Computed values

According to transition-state theory on rev-vdW-DF2//r2SCAN+rVV10 (no better than guessing on published processes), the initial uptake of Si2H6 with no inhibitor on Si(110), with one H on each top Si atom versus amorphous SiO2 with 4.1 OH per nm² (precursor at 10 Pa) (remark: this method missed its lab check on sticking probabilities; first steps on ideal surfaces, not a film's selectivity; one patch of a glass that a learned potential made; the slab has a lower form; this approach missed its lab check on selectivity) has a log10 of the uptake rate on H-terminated Si(110) over that on SiO2 (400 °C) of -7.3, a log10 of the uptake rate on H-terminated Si(110) over that on SiO2 (500 °C) of -6.2 and a log10 of the uptake rate on H-terminated Si(110) over that on SiO2 (600 °C) of -5.3.